Computed values

With PBEsol on rescaled r²SCAN geometries, we obtain for the bound C–vacancy pair, with the vacancy on the Si site, in nickel monosilicide (NiSi) in Pnma (C with 5 Ni neighbors, incl. vacancy formation, μ_C from diamond, μ_Si from pure Si) (remark: not checked against measurements) an E_sol (no ZPE) of 3.52 eV. With rev-vdW-DF2, we obtain for an ordered monolayer of the thiol C11H25NS (R-SH → RS* + H*, R = 11-aminoundecyl, H* on a surface anion) on clean wurtzite ZnO(10-10) (molecular coverage 4.47 nm⁻², 3 per periodic cell) (remark: not checked against measurements) a monolayer formation energy per molecule from the uncoated substrate and the vapor (negative values favorable) of -2.72 eV and a reaction energy per unit area relative to the uncoated surface and gas-phase molecules (negative = favorable) of -12.2 eV/nm². Calculations on Be_i in diamond cubic elemental silicon (defect charge +1, electron spin 1/2, symmetry close to trigonal D3d) with PBEsol on HSE06 geometries yield a combined contribution of all beryllium atoms to the net spin magnetisation of 0.27 electrons and a combined contribution of all silicon atoms to the net spin magnetisation of 0.73 electrons. With HSE06, we obtain for Sc_Si in hafnon (hafnium(IV) silicate) (atoms exchanged with reservoirs of the pure elements) (remark: a hybrid suits this metal reservoir poorly; not checked against measurements) a formation energy for EF in the middle of the band gap of 0.95 eV, a favoured charge state with the Fermi energy at the middle of the band gap of -1 e and an energy of formation for net charge -1 with the electron chemical potential at the VBM of 4.57 eV. With r2SCAN, we obtain for an O atom (bonded to 1 In, 2 Ga and 1 Zn; 3.59 Å from the defect) at an O vacancy (charge 0; the missing O was bonded to 1 In, 1 Ga and 1 Zn; nearest metals In at 1.8 Å, Ga at 2.0 Å, Zn at 2.2 Å, In at 3.3 Å and In at 3.5 Å) in amorphous oxide with a metal composition of In:Ga:Zn = 2:3:1 (remark: not checked against measurements; a learned potential made the glass; includes a lasting rearrangement of the glass; with the core hole its sign may differ) an initial-state O 1s core-level binding energy shift relative to the O average in the defect-free film of 0.04 eV and a defect-induced initial-state shift in the O 1s binding energy of the same atom of -0.29 eV. Calculations on a lattice As atom given an initial recoil energy in aluminium arsenide (AlAs) in F-43m (E_PKA = 18.8 eV, one run, T = 0 K, 144 atoms, CN = 4 (Al), initial velocity along [0.32 -0.48 1], 26° off the PKA→bonded neighbor vector, impact parameter b = 1.1 Å to Al 2.2 Å ahead) with r²SCAN molecular dynamics yield a potential energy increase ΔU with respect to the ideal lattice after 6.19 fs of 1.22 eV, a potential energy increase ΔU with respect to the ideal lattice after 7.87 fs of 2.01 eV, a potential energy increase ΔU with respect to the ideal lattice after 13.22 fs of 4.92 eV, a potential energy increase ΔU with respect to the ideal lattice after 19.52 fs of 5.54 eV, a potential energy increase ΔU with respect to the ideal lattice after 26.78 fs of 5.75 eV and a potential energy increase ΔU with respect to the ideal lattice after 41 fs of 8.27 eV. With r2SCAN, we obtain for gallium and lutetium co-doped AlN, rocksalt phase, at 4.17% and 4.17% of the cation sites, respectively (0 GPa, Al44Ga2Lu2N48 quasirandom supercell, single configuration) (remark: not checked against measurements) an a lattice parameter of 4.087 angstrom. Calculations on Ti diffusion along a Σ9 symmetric tilt grain boundary in bcc Mo with (114) boundary plane and [1-10] tilt axis with r2SCAN (remark: this method missed its lab check) yield a ΔE_sub of Ti relative to the most stable Ti state there of 0.00 eV, an excess energy of the Ti_Mo–V_Mo defect complex over the most favorable Ti state there of 1.53 eV and a relative stability of the Ti interstitial/interstitialcy (energy above the lowest-energy Ti state there) of 1.49 eV. With r²SCAN + one-dimensional multiphonon theory with HSE06 coupling, we obtain for the B_Ga-Li_Ga associate in wurtzite gallium mononitride (total magnetic moment 1 μB for q = +1 and 0 μB for q = 0, metastable configuration at q = 0) (remark: the same atoms are lower as another defect; the spin is unsure; the carrier changes its orbital on the way; other routes probably dominate; such values missed their lab check badly, and real capture can be far faster) a direct multiphonon electron capture cross-section at 300 K, charge state +1 of 1.7e-16 cm². With r²SCAN+rVV10//rev-vdW-DF2, we obtain for cyclo[CH2CH2CH2CH2CH2CH2] adsorbed on Si/Ti-terminated Ti5Si3(0001) (remark: the same calculation in rev-vdW-DF2 missed its lab check on binding energies; run without spin, with rev-vdW-DF2's change with spin added; the program warned about an electronic state) an adsorption free energy in the harmonic approximation at 200 °C and 10 Pa of 0.39 eV, an adsorption free energy in the harmonic approximation at 300 °C and 10 Pa of 0.62 eV and an adsorption free energy in the harmonic approximation at 400 °C and 10 Pa of 0.84 eV. Calculations on Na on Si's site in 3C-SiC in F-43m with HSE06 yield a r_min(Na–C), charge state q = +1 of 2.23 angstrom and an off-centre displacement of the Na atom at charge +1 of 0.00 angstrom. With LAK on r²SCAN geometries, we obtain for an O atom (bonded to 3 Ga; 3.69 Å from the defect) at an O vacancy holding one H (charge +1; as H on metal; the missing O was bonded to 3 Ga; nearest metals Ga at 1.9 Å, Ga at 1.9 Å, Ga at 2.2 Å, Ga at 3.2 Å and Ga at 3.4 Å) in amorphous Ga2O3 (remark: such values missed their lab check; a learned potential made the glass) a ¹⁷O quadrupole coupling constant (C_Q) of 6.39 MHz. Calculations on tin atom replacing aluminum at the Σ3 [1-10](111) symmetric tilt grain boundary in IrAl of CsCl type (solute coverage of one atom per 0.62 nm²) with r2SCAN (remark: not checked against measurements; the fracture surfaces are metastable) yield a Rice-Wang strengthening energy per solute atom (positive = strengthening, negative = embrittling), solute in its most stable site on either fracture surface of -1.11 eV, a change in ideal work of separation per area, solute in its most stable free-surface site on either side of -0.29 J m-2 and a FS segregation energy of the solute from a substitutional site in bulk IrAl, minimum-energy site on either fracture surface (negative = bound) of -3.74 eV. Calculations on AlHCl surface species on a Ni2Al3(10-11) slab with aluminum termination with rev-vdW-DF2 yield a nearest-neighbor distance from adsorbate Al to surface Al of 2.68 angstrom, a shortest adsorbate-to-substrate H–Al bond distance of 1.73 angstrom, a r(Al–Cl) within the adsorbate of 2.14 angstrom and a r(Al–H) within the adsorbate of 1.75 angstrom. With rev-vdW-DF2, we obtain for SiCl4 on Si-terminated NiSi2(111) with a preadsorbed PF3 density of 1.7 × 10¹⁴ cm⁻² (slab cell with a surface area of 1.15 nm²) a r(Cl–Si) within the adsorbate of 2.04 angstrom. Calculations on an O atom (bonded to H, and to Si of the surface; donating an H bond to O) of intact adsorbed OH on a-SiO2 with OH coverage of 4.1 nm⁻² (θ = 0.69 nm⁻²) with PBEsol ΔSCF on r²SCAN+rVV10 geometries (remark: its lab check passed, but had no case like this; one small patch, and a learned potential made the glass; the surface is metastable, as it has a lower form; a bond of the surface opens) yield an EB(O 1s) (adsorbate-free surface E_vac = 0, calibrated to one experimental line) of 537.75 eV and an O 1s binding energy shift relative to the substrate peak of -0.41 eV. Calculations on the Σ3 (111) symmetric tilt grain boundary about the [1-10] axis in CsCl-type RuAl, with Mg substituting for Al (solute coverage of 6.49 nm⁻²) with PBEsol + Landauer transport (remark: the same calculation in r2SCAN missed its lab check on pure metals' clean boundaries; may not be converged) yield an added area-specific resistance vs. the undoped boundary of -0.42 fΩ m², an ASR (area-specific resistance) of 1.08 fΩ m², a R̄ of 60.0 % and an area-normalised Landauer conductance, G/A of 0.5549 ×10¹⁵ S/m². Calculations on the La_Hf-Zr_Hf associate in ferroelectric orthorhombic hafnium(IV) oxide (charge 0, spin 1/2, about C1 symmetry, nucleus: Hf with 7 O at 2.01 to 2.32 Å, 2.09 Å from the atom with the most spin) with HSE06 (remark: a lower, rearranged state exists; the electron may be partly the host's own) yield a Voronoi atomic spin population ρ of -0.011 electrons, a PAW-sphere s spin population of the atom of -0.001 electrons, a net p-electron spin within the atom's projector augmented-wave sphere of -0.001 electrons and a Nd↑ − Nd↓ in the atom's PAW sphere of -0.011 electrons. Calculations on a single Ti adatom on monolayer MoS2 under 1.5% of biaxial tension with PBEsol (remark: the same calculation in r2SCAN+rVV10 missed its lab check on metal adatoms; the adatom is metastable, as it's lower once it enters or rearranges the surface; functionals disagree on its spin) yield an E_ads (vs. isolated atom, negative = bound) of -3.323 eV. Calculations on cubic BN (F-43m) doped with Ge on 1.56% of the B sites (1.3×10²¹ cm⁻³) (regularly spaced neutral dopants, constrained to the pristine r2SCAN cell, no SO coupling) with LAK on r²SCAN geometries (remark: the same calculation in HSE06 missed its lab check) yield a Fermi level position above the VBM of 5.873 eV, an optical m* for n-type carriers of 0.430 m_0 and an unscreened plasma energy ħω_p of 2.07 eV. Calculations on an O atom (bonded to 2 In and 1 Ga; 3.61 Å from the defect) at an O vacancy with one H 4.4 Å away (charge +1; as H on metal; the missing O was bonded to 1 In and 2 Ga; the metals nearest to the vacant site are Ga at 2.1 Å, Ga at 2.5 Å, In at 2.7 Å, In at 3.1 Å and Ga at 3.2 Å) in amorphous In-Ga oxide (In:Ga = 2:1) with r2SCAN (remark: such values missed their lab check; a learned potential made the glass) yield a ¹⁷O quadrupole coupling constant (C_Q) of 5.93 MHz and an asymmetry parameter of the nuclear quadrupole interaction of 0.19. Calculations on Sc(N(CH3)2)3 + NH2 → Sc(CH3NCH2)(N(CH3)2)2 + NH3 in the gas phase with ωB97X-D3(BJ) yield a S(products) − S(reactants) at 298 K and 1 bar of 11.9 J/(mol K) and a zero-point energy correction to the reaction enthalpy of 5.9 kJ/mol. With r2SCAN, we obtain for an O atom (neighbours Zn at 2.03 Å (which has 4 O), Zn at 2.14 Å (4 O), In at 2.16 Å (5 O), In at 2.18 Å (6 O); 2.6 Å from the defect) at an O vacancy holding one H (charge -1; as H on metal; the missing O was bonded to 3 In and 1 Zn; nearest metals In at 2.1 Å, In at 2.1 Å, In at 2.4 Å, Zn at 2.4 Å and Zn at 3.0 Å) in amorphous InGaZnO4 (remark: not checked against measurements; a learned potential made the glass; it may ionize in a larger cell; metals trap two of the electrons, and in HSE06 such forms are almost never as stable as charge +1; without the cell's charged background, about 0.2 eV higher per unit of positive charge; with the core hole its sign may differ) an initial-state O 1s core-level binding energy shift relative to the O average in the defect-free film of -0.48 eV and a defect-induced initial-state shift in the O 1s binding energy of the same atom of -0.40 eV. Calculations on one NO molecule in organosilicate glass (SiCOH) with one methyl group to each Si (modelled as Si22C22O33H66) with rev-vdW-DF2 on r²SCAN+rVV10 geometries (remark: not checked against measurements; the glass is a bond-switching model; the search can miss sites where the gas takes an electron or reacts; in some cells the gas only turns or shifts at the saddle, or the barrier is only a lower bound for its path, or a lower path may be missing, or what the saddle joins is unconfirmed, or the top is approximate, as no saddle converged, or one of the path's saddles is unconfirmed, so the barrier may be too low) yield a median permeation barrier over 5 cells (highest point on the lowest-barrier path through the glass, relative to the free gas) of 0.13 eV and a median diffusion barrier over 5 cells (highest point on the lowest-barrier path through the glass, relative to the lowest-energy site) of 0.39 eV. With BEEF-vdW on rev-vdW-DF2 geometries, we obtain for an ordered monolayer of the amine C18H39N (R-NH2 → RNH2*, R = octadecyl) on unmodified ZrO2(001) in the monoclinic phase (remark: not checked against measurements; the surface may rebuild to a lower form; a small difference, which magnifies errors; at one density or more, includes a rearrangement of the surface) an incremental reaction energy per added molecule (2.48 → 3.73 nm⁻², negative if exothermic) of -2.3 eV. With HSE06 ΔSCF on r²SCAN geometries, we obtain for Ge_Zn in zinc blende ZnS in F-43m (charge +2, atom: Ge with 4 S at 2.26 Å, part of the defect) (remark: such values missed their lab check) a Ge 2p core-level shift with respect to Ge_Zn in the 0 charge state of 2.38 eV. Calculations on the etch step (*As)2(*AsCl)InCl → the surface without it + InCl(g) (InCl leaving; once the site has reacted with 1 Cl2) on clean (110) surface of InAs (1.57 nm² slab cell) with RPBE//r²SCAN+rVV10 (remark: not checked against measurements; it's only for a move to another site; other bonds change too) yield a reaction energy excluding product desorption of 0.91 eV. With RPBE on r²SCAN geometries, we obtain for Zn on Ta's site in amorphous Ta40W35Si25 (mean over sites) (remark: not checked against measurements; a learned potential made the glass; only 2 sites gave a value) a substitutional formation energy referenced to bulk Zn and bulk Ta of 1.03 eV. With LDA, we obtain for (Y + Cl)-doped rutile TiO2 (16-f.u. cell, 1 Ti replaced with Y, 1 O replaced with Cl) (stress-free Cm structure, most stable atomic arrangement found, ideal rutile cell setting (a ≤ b)) (remark: not checked against measurements; the rutile cell can't hold a distortion that may lower it; its symmetry isn't settled) a unit cell parameter a of 4.628 angstrom, a cell parameter along the b axis of 4.628 angstrom, a c of 2.972 angstrom, a V/Z of 31.79 Å3 and a maximum angular distortion of the unit cell from 90° of 2.6 degrees. Calculations on hydrolytic cleavage of the tungsten–oxygen bond of the WO3 model compound WO2(OH)-OWO2OH by H3O⁺ in aqueous acid (no further explicit waters, etchant at 1 mol/L, hydrolysis) with LC-ωPBE-D3(BJ)/SMD//B3LYP-D4 (remark: this method missed its lab check; the change with temperature is unreliable; rough, as its top isn't a saddle; the metal has fewer neighbors than in many solids, so may react far more easily than its film; the metal may hold too few waters; with so few waters the barrier may be far off; ωB97M-V's barriers on metals are below measured ones; forms with a further bridge, which can be much lower, were left out) yield a log10 of the Eyring rate constant per bond (s⁻¹) at 80 °C and 1 M etchant of 7.6 and a log10 of the Eyring rate constant per bond (s⁻¹) at 160 °C and 1 M etchant of 8.0. With r²SCAN with a full core hole, we obtain for an O atom (neighbours In at 2.07 Å (which has 5 O), In at 2.10 Å (5 O), In at 2.13 Å (5 O); 2.63 Å from the defect) at an O vacancy (charge 0; the missing O was bonded to 3 In and 1 Zn; nearest metals In at 1.6 Å, In at 2.1 Å, In at 2.4 Å, Zn at 2.7 Å and In at 3.7 Å) in amorphous ternary oxide containing indium and zinc in a mole ratio of 2 to 1 (broadening = 1 eV, energy calibrated to expt. ZnO peak) (remark: not checked against measurements; a learned potential made the glass; it may ionize in a larger cell) a peak absorption cross section at the oxygen K edge (1st peak out of 3) of 1.00 Mb, an absolute height of the 2nd of 3 peaks in the oxygen K-edge absorption spectrum of 0.69 Mb and a photoabsorption cross-section σ at the 3rd of 3 O K-edge peaks of 0.42 Mb. Calculations on F_i in MgZnSe2 in P-4m2 (ordered phase of the alloy) with DD-RSH-CAM yield a r_min(F–Mg), charge state q = +1 of 1.86 angstrom and a r_min(F–Mg), charge state q = -1 of 1.93 angstrom.